Simulation summary

When Ga5AlAs6 (No. 8) (+0.5% isotropic strain within the (001) plane) is calculated with r2SCAN, the orientationally averaged effective hole mass (harmonic average) is 0.162 mₑ, the E(ε) − E(0) is 0.454 meV per atom and the average in-plane stress (tensile positive) is 0.714 GPa. We ran revPBE on AlSc3O6 (R3) (remark: doubtful) and found that its orientationally averaged effective hole mass (harmonic average) is 1.458 mₑ. In experiments on unstrained SiC (6H, P63mc), the hole mass is 1 m_e. When 6H-silicon carbide (No. 186) (-1.6% isotropic strain within the (0001) plane) is calculated with PBE, the orientationally averaged effective hole mass (harmonic average) is 0.720 mₑ, the E(ε) − E(0) is 10.96 meV per atom and the average in-plane stress (tensile positive) is -9.900 GPa. When Mg2Cd4S3Se3 (No. 156) is calculated with GLLB-SC, the orientationally averaged effective hole mass (harmonic average) is 0.502 mₑ. We ran PBEsol on a two-dimensional (2D) nanosheet of ordered MoS1.5Se0.5 (ε_xx = +1.5%, other strain components zero, x ∥ shortest lattice vector) (remark: doubtful) and found that its orientationally averaged effective hole mass (harmonic average) is 0.584 mₑ. When Lu4AlNbO10 (No. 9) is calculated with r2SCAN+D3(BJ), the orientationally averaged effective hole mass (harmonic average) is 4.390 mₑ. When HfSiO4 (Fmmm) (-0.8% uniaxial strain along [010]) is calculated with optB88-vdW (remark: doubtful), the orientationally averaged effective hole mass (harmonic average) is 1.810 mₑ. When HfZrTiSiO8 (No. 3) is calculated with PBEsol (remark: doubtful), the orientationally averaged effective hole mass (harmonic average) is 2.881 mₑ.